Computed values

r²SCAN with HSE06 band edges gives the interface between PdSi and Si(111), with O segregation (remark: this method failed its lab check) an n-type Schottky barrier height of 0.68 eV and a p-type Schottky barrier height of 0.44 eV.
r²SCAN with hybrid band edges predicts that the GaN/a-Nb0.6Si0.4O1.4N0.6 interface (remark: a learned potential made the glass; this method failed a lab check: barrier for electrons) has a conduction-band offset ΔE_c (Nb0.6Si0.4O1.4N0.6 relative to GaN) of 0.40 eV.
r²SCAN+rVV10 with HSE06 band edges gives the cubic Ag(111)/monoclinic La2SiO5(100) contact (remark: this method failed a lab check: a barrier's change between two metals on one substrate) an n-type Schottky barrier height of 2.91 eV and a p-type Schottky barrier height of 3.33 eV.
r²SCAN+rVV10 with HSE06 band edges predicts that the ML WS2/TiN(110) interface (remark: this method failed a lab check: a barrier's change between two contacts, against spectra) has an n-type Schottky barrier height of 0.318 eV and a p-type Schottky barrier height of 1.748 eV.
r²SCAN+rVV10 with HSE06 band edges gives the cubic CoSi2(111)/hexagonal BN(0001) contact (remark: this method failed a lab check: a barrier's change between two metals on one substrate) an n-type Schottky barrier height of 3.67 eV and a p-type Schottky barrier height of 1.85 eV.
r²SCAN with HSE06 band edges gives the interface between Zr3In and ZnO(0001) (remark: this method failed its lab check) an n-type Schottky barrier height of -0.43 eV and a p-type Schottky barrier height of 2.92 eV.
r²SCAN+rVV10 with HSE06 band edges gives Cr(110) on Y2Si2O7(111) (thortveitite structure) (remark: the interface didn't stay intact) an n-type Schottky barrier height of 2.33 eV.
r²SCAN+rVV10 with HSE06 band edges gives Ru(0001) on Si2N2O(010) (sinoite structure) an n-type Schottky barrier height of 4.23 eV.